{"compound": "hexagonal HfN", "space_group": "P63/mmc", "method": "DFT-LDA", "near-Fermi-level density of states (DOS, window half-width ≈ 0.2 eV) [states/eV per atom]": 0.253}